DFT results

| crystal | method | remark | total-energy difference, adatom at the base of the step minus adatom on the terrace [eV] |
|---|---|---|---|
| one Al adatom at the triangular-microfaceted B step of the Mg(0001) surface | PBEsol | the adatom is metastable, as it's lower once it enters or rearranges the surface | -0.962 |
| isolated Hf adatom at a close-packed step edge of Cu(100) | r2SCAN+rVV10 | the adatom is metastable, as it's lower once it enters or rearranges the surface | -0.905 |
| isolated Ti adatom at the A-type step (square microfacet) of Al(111) | PBEsol | the adatom is metastable, as it's lower once it enters or rearranges the surface | -1.253 |
| isolated Ni adatom at the A-type step (square microfacet) of Au(111) | r2SCAN+rVV10 | - | -0.868 |
| isolated Ag adatom at a close-packed step edge of Ta(110) | PBEsol | - | -0.287 |